DFT results

V_N–P_N in hexagonal gallium(III) nitride (charge 0, Cs symmetry) was studied in PBEsol at r²SCAN's lattice, where its mean distance from P to 4 Ga neighbours (for the defect's P) equals 2.233 Å.